an O vacancy near the interface of amorphous Y2O3 on amorphous SiO2, 1.3 Å into the amorphous Y2O3 from interface 1, total charge +1, reaction: H in the O vacancy → the vacancy + H on a nearby anion by HSE06 (remark: one path at one site in one model; not checked against measurements) → activation energy of the forward reaction 2.73 eV, back-reaction barrier, Eb,rev 0.13 eV, energy difference between final and initial states, E_f − Ei 2.60 eV
Si dangling bond (two Si and one O back bonds) near the interface of HfO₂ on Si(001) with a SiO₂ interlayer, 0.5 Å into the Si from interface 4, the lower (001) face of Si against SiO2, total charge 0, reaction: Si-H + H2S → Si-SH + H2 by r2SCAN (remark: one path at one site in one model; not checked against measurements) → activation energy of the forward reaction 1.57 eV
V_O near the a-SiO₂/a-InGaZnO₄ interface, 5.9 Å into the amorphous SiO2 from interface 2, total charge 0, reaction: Si-Si + H2O → Si-OH + H-Si by HISS (remark: one path at one site in one model; not checked against measurements) → activation energy of the forward reaction 2.09 eV, back-reaction barrier, Eb,rev 2.08 eV, energy difference between final and initial states, E_f − Ei 0.00 eV
an O vacancy near the interface of amorphous HfO2 on amorphous InGaZnO4, 0.1 Å into the amorphous InGaZnO4 from interface 2, total charge +2, reaction: H in the O vacancy + H on a nearby anion → the vacancy + H2 by HISS (remark: one path at one site in one model; the reactants have a lower arrangement; not checked against measurements) → activation energy of the forward reaction 0.78 eV, energy difference between final and initial states, E_f − Ei 0.63 eV
regular network Al-O bond near the interface of a-InGaZn₄O₇ with an a-Al₂O₃ overlayer, 2.9 Å into the amorphous Al2O3 from interface 1, total charge 0, reaction: Al-O + H2 → Al-H + H-O by r2SCAN (remark: one path at one site in one model; the reactants have a lower arrangement; not checked against measurements) → activation energy of the forward reaction 0.12 eV, energy difference between final and initial states, E_f − Ei -0.01 eV
•Ge≡Ge3 defect near the Al₂O₃/Ge(001) interface, 0.7 Å into the Ge from interface 1, the upper (001) face of Ge against Al2O3, total charge 0, reaction: Ge• + H2O → Ge-OH + H by HSE06 (remark: one path at one site in one model; the released atom ends up bonded, not free; the start is hardly a minimum; not checked against measurements) → activation energy of the forward reaction 0.01 eV, energy difference between final and initial states, E_f − Ei -0.78 eV
SiO₂ on a Si(110) substrate, Si dangling bond (backed by three Si, a centre of the Pb family) near the interface, 0.9 Å into the Si from interface 1, total charge 0, reaction: Si• + H2 → Si-H + H by RPBE (remark: one path at one site in one model; the released atom ends up bonded, not free; the same calculation in HSE06 missed its lab check) → activation energy of the forward reaction 1.08 eV, back-reaction barrier, Eb,rev 0.97 eV, energy difference between final and initial states, E_f − Ei 0.12 eV
regular network Hf-O bond near the interface of a-In₂O₃ with an a-HfO₂ overlayer, 2.0 Å into the amorphous HfO2 from interface 1, total charge 0, reaction: among the atoms of Hf-O + HF, a step that breaks In-O, In-O, In-O, In-O, In-O, Hf-O, Hf-O, Hf-F, Hf-O, Hf-O and Hf-F and forms In-O, In-O, In-O, In-O, Hf-O, Hf-O, Hf-F, Hf-F, Hf-O and Hf-O by r2SCAN+rVV10 (remark: one path at one site in one model; a more direct path may be much lower; may include a change elsewhere in the stack; not checked against measurements) → activation energy of the forward reaction 1.41 eV, back-reaction barrier, Eb,rev 0.87 eV
threefold-coordinated Si atom bonded to two N and one O, close to the Si₄O₅N₂/Si(001) interface, 1.9 Å into the amorphous Si4O5N2 from interface 1, total charge 0, reaction: Si-H + H′2 → Si-H′ + HH′ by RPBE (remark: one path at one site in one model; not checked against measurements) → activation energy of the forward reaction 2.71 eV, back-reaction barrier, Eb,rev 2.78 eV, energy difference between final and initial states, E_f − Ei -0.07 eV
regular Al-O bond near the interface of amorphous Al2O3 on β-Ga2O3(-201), 1.7 Å into the amorphous Al2O3 from interface 1, total charge 0, reaction: among the atoms of Al-O + H2, a step that breaks Al-O and forms Al-H by r2SCAN+rVV10 (remark: one path at one site in one model; a more direct path may be much lower; an end point may not be fully relaxed; the path dips below its start; not checked against measurements) → activation energy of the forward reaction 0.22 eV
regular network In-O bond near the interface of a-InGaZnO₄ with an a-Al₂O₃ overlayer, 2.0 Å into the amorphous InGaZnO4 from interface 1, total charge 0, reaction: In-O + H2O → In-OH + H-O by r2SCAN (remark: one path at one site in one model; the bonds that change differ from those named; not checked against measurements) → activation energy of the forward reaction 0.26 eV, back-reaction barrier, Eb,rev 0.42 eV, energy difference between final and initial states, E_f − Ei -0.16 eV
normal Si–Si bond in the vicinity of the Si₀.₇₅Ge₀.₂₅(001)/SiO₂ interface (Si₀.₇₅Ge₀.₂₅ at the in-plane lattice constant of Si), 1.6 Å into the Si0.75Ge0.25 from interface 1, total charge 0, reaction: Si-Si + HF → Si-F + H-Si by r2SCAN (remark: one path at one site in one model; not checked against measurements) → activation energy of the forward reaction 1.95 eV
SiO₂ layer on Si₀.₅Ge₀.₅(001) strained to match silicon in-plane, Si dangling bond (backed by two Si and one Ge, a centre of the Pb family) near the interface, 0.9 Å into the Si0.5Ge0.5 from interface 1, total charge +1, reaction: Si-H + H on an anion → bare Si + H2 by r2SCAN (remark: one path at one site in one model; the reactants have a lower arrangement; a lower spin state wasn't relaxed; the same calculation in HSE06 missed its lab check) → activation energy of the forward reaction 0.51 eV, energy difference between final and initial states, E_f − Ei 0.10 eV
Si₂N₂O on a Si(001) substrate, Si dangling bond (backed by three Si, a centre of the Pb family) near the interface, 0.8 Å into the Si from interface 1, total charge 0, reaction: Si-H → H in one of that atom's back bonds by HISS (remark: one path at one site in one model; the same calculation in HSE06 missed its lab check) → activation energy of the forward reaction 1.90 eV
AsGaIn≡As• centre near the interface of Al₂O₃ on As-terminated In₀.₅Ga₀.₅As(001), 1.3 Å into the In0.5Ga0.5As from interface 1, the upper As-terminated (001) face of In0.5Ga0.5As against Al2O3, total charge 0, reaction: As• + H2O → As-OH + H by HSE06 (remark: one path at one site in one model; the released atom ends up bonded, not free; an end point may not be fully relaxed; may include a change elsewhere in the stack; more than one step, with one saddle converged; the path dips below its start; not checked against measurements) → activation energy of the forward reaction 1.93 eV
an O vacancy near the interface of amorphous SiO2 on monolayer MoS2, 2.5 Å into the amorphous SiO2 from interface 1, total charge 0, reaction: among the atoms of Si-Si + a free H atom, a step that breaks S-H and Si-Si and forms Si-O and Si-H by r2SCAN+rVV10 (remark: one path at one site in one model; a more direct path may be much lower; the start was held apart, and is no minimum; may include a change elsewhere in the stack; more than one step, with one saddle converged; not checked against measurements) → activation energy of the forward reaction 0.31 eV
near-interface V_O, a-Al₂O₃ on bixbyite In₂O₃(001), 2.5 Å into the bixbyite In2O3 from interface 2, total charge 0, reaction: the O vacancy + H2 → 2 H on its cations by r2SCAN (remark: one path at one site in one model; not checked against measurements) → activation energy of the forward reaction 0.31 eV, back-reaction barrier, Eb,rev 1.27 eV, energy difference between final and initial states, E_f − Ei -0.97 eV
C dangling bond (three Si back bonds) near the interface of SiO₂ with the polar faces of 4H-SiC, 0.8 Å into the 4H-SiC from interface 2, the C face, (000-1), of 4H-SiC against SiO2, total charge 0, reaction: C• + HF → C-F + H by LC-ωPBE (remark: one path at one site in one model; not checked against measurements) → activation energy of the forward reaction 2.85 eV, back-reaction barrier, Eb,rev 1.35 eV, energy difference between final and initial states, E_f − Ei 1.49 eV
regular O atom near the interface of amorphous SiO2 on β-Ga2O3(-201), 1.2 Å into the β-Ga2O3 from interface 2, total charge +1, reaction: O-H → H on another O, sought towards the channel's middle by HISS (remark: one path at one site in one model; not checked against measurements) → activation energy of the forward reaction 0.94 eV, back-reaction barrier, Eb,rev 1.24 eV, energy difference between final and initial states, E_f − Ei -0.30 eV
V_O near the a-HfO₂/a-SiO₂ interface, 5.4 Å into the amorphous SiO2 from interface 1, total charge 0, reaction: Si-Si + H2 → Si-H + H-Si by r2SCAN+rVV10 (remark: one path at one site in one model; not checked against measurements) → activation energy of the forward reaction 3.27 eV
non-defect O atom near the interface of a-InGa₃Zn₂O₈ with an a-HfO₂ overlayer, 2.6 Å into the amorphous InGa3Zn2O8 from interface 2, total charge +1, reaction: O-H → H on another O, sought towards the channel's middle by HSE06 (remark: one path at one site in one model; not checked against measurements) → activation energy of the forward reaction 0.55 eV, back-reaction barrier, Eb,rev 0.11 eV, energy difference between final and initial states, E_f − Ei 0.44 eV
near-interface N dangling bond back-bonded to two Ga and one Al for Si₃N₄ on polar Al₀.₂₅Ga₀.₇₅N faces, 0.9 Å into the Al0.25Ga0.75N from interface 2, the N face, (000-1), of Al0.25Ga0.75N against Si3N4, total charge 0, reaction: N• + H2 → N-H + H by LC-ωPBE (remark: one path at one site in one model; the released atom ends up bonded, not free; an end point may not be fully relaxed; more than one step, with one saddle converged; not checked against measurements) → activation energy of the forward reaction 0.37 eV
a regular Hf-O bond near the interface of amorphous HfO2 on amorphous In3GaZn2O8, 0.8 Å into the amorphous HfO2 from interface 1, total charge 0, reaction: Hf-O + H2 → Hf-H + H-O by RPBE (remark: one path at one site in one model; not checked against measurements) → activation energy of the forward reaction 0.61 eV, back-reaction barrier, Eb,rev 0.53 eV, energy difference between final and initial states, E_f − Ei 0.08 eV
a regular In-O bond near the interface of amorphous HfO2 on amorphous InGaZn4O7, 0.7 Å into the amorphous InGaZn4O7 from interface 2, total charge 0, reaction: In-O + H2 → In-H + H-O by r2SCAN+rVV10 (remark: one path at one site in one model; not checked against measurements) → activation energy of the forward reaction 1.45 eV, back-reaction barrier, Eb,rev 1.29 eV, energy difference between final and initial states, E_f − Ei 0.16 eV